{"compound": "Ir2Cu2Zn3", "space_group": "Ibam", "method": "r2SCAN meta-GGA", "mass density [g/cm3]": 12.51, "ΔE vs. competing phases [meV atom⁻¹]": 187, "cohesive energy [eV atom⁻¹]": 3.79, "D(EF) [per eV per atom]": 0.32}
{"compound": "GeHf2InTe2", "space_group": "P63/mmc", "method": "r2SCAN meta-GGA", "formation energy per atom [eV atom⁻¹]": -0.69}
{"compound": "Hf3TaC4", "space_group": "R-3m", "system": "dilute Cu solute", "method": "r2SCAN meta-GGA", "copper heat of solution [eV]": 2.31, "ΔH_sol(Cu) at saturation [eV]": 2.31, "V(cell with one Cu solute) − V(pristine cell) [Å3]": 9.2, "ΔH_sol(saturation) − ΔH_sol(elemental reference) [eV]": 0.00}
{"compound": "N4NaTaW2", "space_group": "P63/mmc", "system": "(0001) facet, slab: large", "method": "RPBE", "RPBE ΔE_ads(*O) [eV]": 0.75}